{"formula": "vacuum-separated HfO₂ (111) slab containing 6 cation planes and constructed from the non-centrosymmetric orthorhombic structure (space group Pca2_1)", "case": "polar axis c, with 1 × (OH⁻ added on the positive face and H⁺ added on the negative face), doped with 2 Y for Hf and 1 O vacancy per 45 Å² cell, dopants in the outermost cation layer at the polarization's positive face", "xc": "one-shot HSE06 on r²SCAN+rVV10 orbitals and geometries", "remark": "the same calculation in r2SCAN+rVV10 missed its lab check; includes a lasting rearrangement of the host", "energy change on moving Y from the middle of the film to this layer (negative if favorable) [eV per Y]": -1.252}
{"formula": "isolated slab with 6 metal-atom layers built from bulk P42/nmc ZrO₂ in the (101) orientation", "case": "indexed on a 3.6 × 3.6 × 5.2 Å cell, with 2 H2O taken up on each face, doped with 2 Y for Zr and 1 O vacancy per 45 Å² cell, dopants in the second cation layer", "xc": "one-shot HSE06 on r²SCAN+rVV10 orbitals and geometries", "remark": "the same calculation in r2SCAN+rVV10 missed its lab check; includes a lasting rearrangement of the host", "energy change on moving Y from the middle of the film to this layer (negative if favorable) [eV per Y]": -0.263}
{"formula": "vacuum-separated Hf₀.₅Zr₀.₅O₂ (111) slab containing 6 cation planes and constructed from the non-centrosymmetric orthorhombic structure (space group Pca2_1)", "case": "polar axis c, Hf and Zr in alternate planes, with 1 × (OH⁻ added on the positive face and H⁺ added on the negative face), doped with 2 Y for Hf and 1 O vacancy per 45 Å² cell, dopants in the outermost cation layer at the polarization's positive face", "xc": "r²SCAN on r²SCAN+rVV10 geometries", "remark": "the same calculation in r2SCAN+rVV10 missed its lab check; includes a lasting rearrangement of the host; the doped film is only metastable with the dopants in the middle", "energy change on moving Y from the middle of the film to this layer (negative if favorable) [eV per Y]": -1.187}